Relaxed structures from a DFT study of the aqueous oxidation of the Si-Si bond of SiH2(SiH3)-SiH3 (a cluster model of silicon) by H2O2; 2 further explicit waters, multistep oxidation

They can include metastable forms and fragments. Learned potentials proposed many of the starting structures.

The reactants' complex (14 H, 4 O and 3 Si atoms, singlet), relaxed in B3LYP-D4 in a continuum of water:
21
pbc="F F F"
Si -0.727 -0.502 -2.471
Si -1.831 -0.029 -0.454
Si -1.513 2.208 0.181
O 0.909 0.394 2.549
O 0.67 -1.026 2.609
O 2.248 0.567 0.219
O 1.736 -2.136 0.189
H 0.701 -0.099 -2.384
H -0.793 -1.952 -2.793
H -1.361 0.257 -3.582
H -3.288 -0.29 -0.617
H -1.332 -0.938 0.612
H -0.073 2.567 0.123
H -2.011 2.452 1.561
H -2.254 3.101 -0.75
H 1.375 0.502 1.67
H -0.282 -1.091 2.402
H 2.158 -0.388 -0.01
H 1.772 1.043 -0.478
H 1.394 -1.928 1.084
H 2.501 -2.711 0.34

The products' complex (14 H, 4 O and 3 Si atoms, singlet), relaxed in B3LYP-D4 in a continuum of water:
21
pbc="F F F"
Si 1.639 -1.23 -1.334
Si 0.113 -2.024 0.264
Si -2.098 -0.288 1.586
O -0.585 -0.74 1.069
O 0.633 2.561 -0.882
O 1.219 1.417 1.549
O -1.732 1.329 -1.632
H 0.943 -0.413 -2.36
H 2.698 -0.407 -0.694
H 2.276 -2.398 -1.999
H -0.968 -2.813 -0.384
H 0.791 -2.889 1.263
H -2.374 -0.926 2.896
H -3.114 -0.723 0.6
H -2.097 1.183 1.734
H 0.653 0.622 1.476
H 1.352 2.361 -1.501
H 2.123 1.074 1.617
H 0.919 2.166 -0.022
H -0.866 1.724 -1.373
H -1.523 0.415 -1.872

An intermediate (14 H, 4 O and 3 Si atoms, singlet), relaxed in B3LYP-D4 in a continuum of water:
21
pbc="F F F"
Si 2.637 1.283 0.847
Si 1.969 -0.823 0.054
Si 0.735 -0.562 -1.935
O -0.741 0.338 -0.833
O -1.439 -0.575 0.077
O -1.116 0.497 2.351
O -3.874 -0.486 -0.621
H 3.345 2.054 -0.213
H 1.447 2.078 1.262
H 3.549 1.198 2.022
H 3.195 -1.656 -0.128
H 1.189 -1.459 1.155
H -0.273 -1.609 -2.277
H 1.84 -1.057 -2.892
H 0.63 0.816 -2.516
H -0.533 -0.06 2.892
H -1.332 -0.148 1.019
H -0.625 1.329 2.235
H -2.438 -0.53 -0.203
H -4.027 -1.039 -1.406
H -4.138 0.41 -0.89

An intermediate (14 H, 4 O and 3 Si atoms, singlet), relaxed in B3LYP-D4 in a continuum of water:
21
pbc="F F F"
Si 2.242 1.198 0.629
Si 0.023 1.155 1.392
Si -1.614 2.058 -0.027
O -0.298 -0.734 0.8
O -0.097 -0.934 -0.636
O -2.309 -1.784 -1.508
O 1.714 -2.682 -0.823
H 2.698 0.061 -0.222
H 3.179 1.252 1.791
H 2.479 2.447 -0.152
H -0.35 0.455 2.665
H 0.219 2.55 2.067
H -1.056 3.245 -0.741
H -2.765 2.564 0.779
H -2.195 1.161 -1.067
H 0.632 -1.675 -0.713
H -1.004 -1.305 -0.993
H -2.897 -1.016 -1.609
H -2.758 -2.362 -0.868
H 1.605 -3.401 -0.179
H 2.553 -2.253 -0.582
